DFT results

Compound	System	Theory	Remark	Oxygen-17 quadrupolar coupling C_Q [MHz]	Quadrupole asymmetry parameter η
amorphous InGaZnO4	O atom (bonded to 2 In and 1 Ga; 3.93 Å from the defect) at interstitial H (charge -1; as H on metal; nearest metals Zn at 1.7 Å, In at 1.9 Å, Zn at 2.7 Å, In at 2.9 Å and Ga at 3.3 Å)	r²SCAN	such values missed their lab check; a learned potential made the glass; usually not the lowest form at this charge; includes a lasting rearrangement of the glass	5.77	0.38